Calculated properties

the short-circuited Pt/KNbO3/Pt heterostructure (tetragonal P4mm film, all layers (001)-oriented) (16 cation-plane slab terminated by NbO2 at the bottom and KO at the top, Pt electrodes (fcc) strained in-plane to the film, abrupt interfaces, single domain, P up (away from the bottom interface), planes counted starting at the interface P points away from) was studied in r2SCAN+rVV10 (remark: not checked against measurements), where its out-of-plane polar cation–anion displacement in cation layer 1 equals 0.03 Å, its out-of-plane polar cation–anion displacement in cation layer 2 equals 0.13 Å, its out-of-plane polar cation–anion displacement in cation layer 3 equals 0.15 Å, its out-of-plane polar cation–anion displacement in cation layer 4 equals 0.11 Å, its out-of-plane polar cation–anion displacement in cation layer 5 equals 0.16 Å and its out-of-plane polar cation–anion displacement in cation layer 6 equals 0.11 Å.